Calculated properties

r2SCAN+U run on CsBe2VF8 (R-3) finished: mean Bader basin volume (Cs) = 37.2 Å³, mean Bader basin volume (Be) = 1.3 Å³, mean Bader basin volume (V) = 7.7 Å³, mean Bader basin volume (F) = 15.7 Å³
r²SCAN run on CaMgPd (Pnma) finished: mean Bader basin volume (Ca) = 15.0 Å³, mean Bader basin volume (Mg) = 9.1 Å³, mean Bader basin volume (Pd) = 42.9 Å³
r2SCAN+U+rVV10 run on manganous bromide (R-3m) finished: mean Bader basin volume (Mn) = 12.2 Å³, mean Bader basin volume (Br) = 34.2 Å³
r²SCAN run on ScCoNiSn (F-43m) finished: mean Bader basin volume (Sc) = 10.2 Å³, mean Bader basin volume (Co) = 15.1 Å³, mean Bader basin volume (Ni) = 15.5 Å³, mean Bader basin volume (Sn) = 20.0 Å³
r²SCAN run on Ba2MgIn3 (Cm) finished: mean Bader basin volume (Ba) = 31.1 Å³, mean Bader basin volume (Mg) = 13.3 Å³, mean Bader basin volume (In) = 41.0 Å³
r²SCAN run on CsZnGaF6 (Imma) finished: mean Bader basin volume (Cs) = 37.2 Å³, mean Bader basin volume (Zn) = 8.5 Å³, mean Bader basin volume (Ga) = 6.4 Å³, mean Bader basin volume (F) = 14.2 Å³
r²SCAN run on Y6PdSe3S2 (C2/m) finished: mean Bader basin volume (Y) = 15.8 Å³, mean Bader basin volume (Pd) = 33.1 Å³, mean Bader basin volume (Se) = 31.7 Å³, mean Bader basin volume (S) = 27.7 Å³
r²SCAN run on CuAuGa (Ama2) finished: mean Bader basin volume (Cu) = 12.0 Å³, mean Bader basin volume (Au) = 19.5 Å³, mean Bader basin volume (Ga) = 12.9 Å³